diamond (carbon), Co on a lattice site, charge -2, spin 3/2, about Td symmetry, nucleus: C with 4 C at 1.52 to 1.55 Å, 3.92 Å from the atom with the most spin, mean of 12 alike; PBEsol on HSE06 geometries; isotropic ¹³C hyperfine coupling constant: 10.7 MHz; b(¹³C) (where A∥ = a + 2b): 0.87 MHz; net unpaired spin inside the atomic Voronoi polyhedron: 0.021 electrons
4H-silicon carbide, Mg atom occupying a Si lattice site adjacent to a B atom occupying a Si lattice site, 4H polytype, charge +1, spin 1, on the quasi-cubic site of Si and the quasi-cubic site of Si, about C1 symmetry, nucleus: C with 3 Si at 1.86 to 1.87 Å and 1 Mg at 2.19 Å, 3.37 Å from the atom with the most spin; DD-PBE0 on HSE06 geometries; isotropic ¹³C hyperfine coupling constant: 19.4 MHz; b(¹³C) (where A∥ = a + 2b): 18.7 MHz; net unpaired spin inside the atomic Voronoi polyhedron: 0.403 electrons